{"compound": "Li2CoAlO4", "space_group": "#12", "method": "r2SCAN+U, harmonic", "average Li force constant from r2SCAN with a Hubbard U correction [N/m]": 59}